La₄As₂O₃S₆ (space group Iba2), (110)-oriented surface, terminated by S over As and S, from the bulk band edges
functional: r²SCAN
valence band maximum below the vacuum level: 5.7 eV